Simulation summary

Compound & Case & Theory & Remark & Result \\
\hline
α-quartz SiO2(0001) with 9.7 geminal silanols per nm², after adsorbing 1.4 HCl per nm² & 1.44 nm² cell & r²SCAN+rVV10 & - & avg. Bader partial charge, added Cl on 1 H -0.44 e; mean Cl-H bond length for added Cl bonded to 1 H 1.333 Å \\
hydroxyl-covered (111) facet of bixbyite-structured In₂O₃ carrying 3.4 bridged OH groups per square nanometer, after taking up 2.3 HF per square nanometer & 1.78 nm² cell & r²SCAN+rVV10 & a rebuilt layer, which a real surface needn't reach & avg. Bader partial charge, added H on 1 O 0.63 e; mean H-O bond length for added H bonded to 1 O 0.982 Å \\
HF adsorbed on clean Si(100)-p(2×2) with tilted dimers, 3.4 molecules nm⁻² & 1.18 nm² cell & r²SCAN+rVV10 & - & avg. Bader partial charge, added H on 1 Si -0.65 e; mean H-Si bond length for added H bonded to 1 Si 1.490 Å \\
HF-covered hydroxylated monoclinic HfO₂(1̄11) (terminal OH 2.3 nm⁻², bridging OH 2.3 nm⁻², HF 0.8 nm⁻²) & 1.31 nm² cell & r²SCAN+rVV10 & - & avg. Bader partial charge, added F on 1 Hf -0.75 e; mean F-Hf bond length for added F bonded to 1 Hf 1.955 Å \\
F adsorbed on clean Ru(0001), coverage 1.3 nm⁻² & 0.76 nm² cell & r²SCAN+rVV10 & - & Bader charge averaged over added fluorine atoms that occupy fcc hollow sites and bind 3 Ru each -0.67 e; mean bond length d_F–Ru of an fcc-site F adatom bonded to 3 Ru 2.248 Å \\
amorphous Al₂O₃ with 0.9 oxygen atoms per nm² of its clean surface exchanged for fluorine at 2 F per O & 1.11 nm² cell & r²SCAN+rVV10 & a rebuilt layer, which a real surface needn't reach; one patch of a glass that a learned potential made; the slab may be too thin & avg. Bader partial charge, added F on 2 Al -0.91 e; mean F-Al bond length for added F bonded to 2 Al 1.847 Å \\
TiO₂(110) (rutile, initially clean) + 2.6 HF(ads) per nm² & 1.15 nm² cell & r²SCAN+rVV10 & a rebuilt layer, which a real surface needn't reach; sensitive to the slab's thickness & avg. Bader partial charge, added H on 1 O 0.63 e; mean H-O bond length for added H bonded to 1 O 0.973 Å \\
Ge(100) slab with H surface coverage of 3.1 atoms per square nanometre, built from the bare p(2×2) surface with buckled dimers & 1.28 nm² cell & r²SCAN+rVV10 & - & avg. Bader partial charge, added H on 1 Ge -0.30 e; mean H-Ge bond length for added H bonded to 1 Ge 1.539 Å \\